Simulation summary

Al4GaSb5(100) [I-4m2, No. 119], 8.7 Å slab / HSE06 / valence band maximum below the vacuum level 5.21 eV
Sr2MnO3F [P4/nmm], (100) surface, 7.6 Å film / HSE12s (remark: not the ground state) / valence band maximum below the vacuum level 5.20 eV
Tl2MgSiSe4(100) [I-42m, No. 121], 11.9 Å slab / PBEsol / valence band maximum below the vacuum level 5.70 eV
AgCoF4 [Cmmm], (010) surface, 14.5 Å film / r²SCAN (remark: not the ground state) / valence band maximum below the vacuum level 7.25 eV
AgBS2, slab cut parallel to the (001) plane, thickness ≈ 9 Å, indices referred to the ordered cell, Te substituted for the outermost S / r²SCAN / valence band maximum below the vacuum level 5.85 eV
rhombohedral BaCeO3 [R-3c], (11-20) surface, 12.5 Å film / r²SCAN / valence band maximum below the vacuum level 5.20 eV
Mg2ZrO4 [C2/m], (010) surface, 6.6 Å film / r²SCAN / valence band maximum below the vacuum level 5.46 eV
SnHgTl2Te4(100) [I-42m, No. 121], 4.2 Å slab / HSE06 / valence band maximum below the vacuum level 5.46 eV
pyrophyllite dehydroxylate (Al2Si4O11), two-dimensional (2D) nanosheet, 1-layer / HSE06+D3 / valence band maximum below the vacuum level 8.14 eV
HgSbP(11-20) [P3m1, No. 156], 5.8 Å slab / EV93 / valence band maximum below the vacuum level 4.12 eV
CoFeTi2Sb2(11-20) [R3m, No. 160], 4.1 Å slab / r²SCAN (remark: doubtful) / valence band maximum below the vacuum level 4.09 eV
Al3InP3As(010) [Cm, No. 8], 4.0 Å slab / LDA / valence band maximum below the vacuum level 5.98 eV
RbBr2Cl(010) [Cm, No. 8], 5.1 Å slab / HSE06 / valence band maximum below the vacuum level 7.49 eV
CsLiSeO4 [F-43m], (110) surface, 11.5 Å film / HSE06 / valence band maximum below the vacuum level 7.46 eV
CuGdOSe(100) [P4/nmm, No. 129], 3.9 Å slab / r²SCAN / valence band maximum below the vacuum level 4.13 eV
Ga2SeS [Pm, No. 6], two-dimensional (2D) nanosheet, thickness of 2 layers / HSE06+D3(BJ) / valence band maximum below the vacuum level 6.19 eV